SrNd2O4 (Fd-3m) by DFT-r2SCAN => lattice thermal conductivity κ_a at 300 K from r2SCAN BTE calculations 10.70 W/mK, b-axis κ_l at T = 300 K obtained by solving the BTE with the r²SCAN functional 10.70 W/mK, c-axis lattice thermal conductivity at 300 K from the Boltzmann transport equation with r2SCAN 10.70 W/mK, κ-weighted median phonon MFP (r2SCAN, BTE, 300 K) 126.0 nm, κ_L (avg., isotopically pure, 300 K, r2SCAN-BTE) 10.85 W/mK, proportion of heat-carrying phonon scattering due to four-phonon interactions in an r2SCAN BTE calculation at 300 K 4.4 %
Li3DyP2 (P-3m1) by DFT-r2SCAN => lattice thermal conductivity κ_a at 300 K from r2SCAN BTE calculations 4.59 W/mK, b-axis κ_l at T = 300 K obtained by solving the BTE with the r²SCAN functional 4.59 W/mK, c-axis lattice thermal conductivity at 300 K from the Boltzmann transport equation with r2SCAN 3.58 W/mK, κ-weighted median phonon MFP (r2SCAN, BTE, 300 K) 37.5 nm, κ_L (avg., isotopically pure, 300 K, r2SCAN-BTE) 4.31 W/mK, proportion of heat-carrying phonon scattering due to four-phonon interactions in an r2SCAN BTE calculation at 300 K 8.4 %
Ca2Cu3AlGe4 (P-4m2) by DFT-r2SCAN => magnetic moment per atom 0.0 μB/atom
CdSbO3 (R3) by DFT-r2SCAN => shear modulus G 17 GPa, E-modulus 48 GPa
PuNiIn5 (P4/mmm) by DFT-r2SCAN => shear modulus G 40 GPa, E-modulus 101 GPa
Ba2TaN3 (C2/c) by DFT-r2SCAN => computed bandgap energy 2.4 eV
As2Se3 (R-3m) by r2SCAN+D4 => ρ_calc 5.53 g cm⁻³, ΔE vs. competing phases 43 meV/atom [experimental value: As2Se3 (amorphous): density = 4.61 g/cm³ (298 K)]
CuMg2V2O8 (P2_1/c), temperature: 300 by Boltzmann equation in the hybrid HSE06 (remark: without scattering by spins) => mean phonon thermal conductivity at 300 K from Boltzmann transport with the HSE06 hybrid functional 5.83 W/mK, LTC in the most thermally resistive direction at 300 K from the phonon Boltzmann equation at the HSE06 level 4.42 W/mK, ratio of κ_L along the most conductive direction to that along the least conductive at 300 K (Boltzmann transport, HSE06) 1.49
Ir2BrCl5 (Cm), (001) surface by DFT-r2SCAN => surface energy γ 0.0 J/m^2
Nb3P (I-4) by DFT-r2SCAN => enthalpy of formation -0.7 eV/atom
TiV6Mo5 (P3m1) by DFT-r2SCAN (remark: the magnetic order is undecided) => magnetic moment per atom 0.2 μB/atom
Fe13Si3 (Pm-3m) by DFT-PBEsol => mean spin polarisation of the phonon-limited current 21 %, maximum spin polarization of the phonon-limited current over all directions 21 %, magnitude of the mean phonon-limited current spin polarization 21 %, lowest principal resistivity ρ_min at 300 K (phonon scattering only) 30.82 μΩ·cm
Al11S16 (P-4m2), (001) slab by DFT-r2SCAN => surface energy γ 0.3 J/m^2
wurtzite GaN (P6_3mc), (11-20) slab by r2SCAN+rVV10 => surface energy γ 2.2 J/m^2
HfNb2Mo (Fm-3m), (111) slab by DFT-r2SCAN => surface energy γ 2.5 J/m^2
Ag2ZnO4 (I4_1/amd) by r2SCAN+U => shear modulus G 30 GPa, E-modulus 81 GPa
Sn3WO6 (R3) by DFT-r2SCAN => ε_s 19
zincblende GeSi by r2SCAN+rVV10 => lattice thermal conductivity κ_a at 300 K from r2SCAN BTE calculations 135.95 W/mK, b-axis κ_l at T = 300 K obtained by solving the BTE with the r²SCAN functional 135.95 W/mK, c-axis lattice thermal conductivity at 300 K from the Boltzmann transport equation with r2SCAN 135.95 W/mK, κ-weighted median phonon MFP (r2SCAN, BTE, 300 K) 840.3 nm, κ_L (avg., isotopically pure, 300 K, r2SCAN-BTE) 202.83 W/mK, proportion of heat-carrying phonon scattering due to four-phonon interactions in an r2SCAN BTE calculation at 300 K 12.5 %
V4O7F5 (P1) by r2SCAN+U => enthalpy of formation -2.6 eV/atom
Cu2CdSnSe2S2 (C2) by PBEsol with ACBN0's U's => average p-shell U value of the most electronegative anion from the ACBN0 functional 0.80 eV
Ge3Te4 (R3m) by DFT-r2SCAN => cell volume per atom 31 Å^3/atom
AgAlTe2 (I-42d) by r2SCAN+rVV10, Reuss's bound at 300 K => B_R (300 K, r2SCAN) 48.5 GPa
Cu2HgO4 (P21/c) by DFT-r2SCAN => ρ_calc 7.27 g cm⁻³, ΔE vs. competing phases 69 meV/atom, E_coh 3.30 eV/atom
Mn2Pd5Zn (Pbam), (031) slab by DFT-r2SCAN => surface energy γ 1.6 J/m^2
sulvanite-type Cu3TaTe4 by HSEsol => cell volume per atom 26 Å^3/atom
In4BiP3 (Amm2), (010) slab by r2SCAN+rVV10 => surface energy γ 0.7 J/m^2
Pd5Ag2Sb (I4/mmm) by DFT-r2SCAN => ρ_calc 11.21 g cm⁻³, ΔE vs. competing phases 5 meV/atom, E_coh 3.85 eV/atom, DOS at E_F 0.42 per eV per atom
DyYFe4 (F-43m) by phonons alone in PBEsol, with the spins held in order, at 300 K (remark: relaxed again to a volume 9% smaller than its try's) => phonon contribution to the electrical resistivity at 300 K 26.04 μΩ·cm, electron mean free path due to electron-phonon scattering at 300 K 4.4 nm
PrNi2As2 (P4/nmm) by r2SCAN, from the optical spectrum => Drude plasma energy ħω_p 3.93 eV
NiTa8C4S8 (P-3m1) by DFT-r2SCAN => enthalpy of formation -1.0 eV/atom
In4AsP3 (Amm2) by G0W0@r2SCAN, with spin-orbit coupling where it matters, averaged at 300 K, over all directions => avg. m_h* at the G0W0 level 0.47 m_e
CaSc2O4 (Cmcm) by PBE0 => computed bandgap energy 5.3 eV